Simulation summary

mBJ predicts that Na2BaO2 (P-3m1) has a calculated mBJ band gap indirectness (E_dir − E_g) of 0.00 eV.
mBJ predicts that Cd7Se6Cl2 (P-4m2) has a calculated mBJ band gap indirectness (E_dir − E_g) of 0.00 eV.
mBJ predicts that HgMoO4 (I41/a) has a calculated mBJ band gap indirectness (E_dir − E_g) of 0.12 eV.
mBJ gives chalcopyrite MgSnP2 a calculated mBJ band gap indirectness (E_dir − E_g) of 0.00 eV.
mBJ predicts that Ba3Th3Sb2As4 (P-3m1) has a calculated mBJ band gap indirectness (E_dir − E_g) of 0.28 eV.
mBJ predicts that CsLuZnTe3 (Cmcm) has a calculated mBJ band gap indirectness (E_dir − E_g) of 0.02 eV.
mBJ predicts that SrTiN2 (P4/nmm) has a calculated mBJ band gap indirectness (E_dir − E_g) of 0.00 eV.
mBJ gives Hg2GaTe3I (P1) a calculated mBJ band gap indirectness (E_dir − E_g) of 0.00 eV.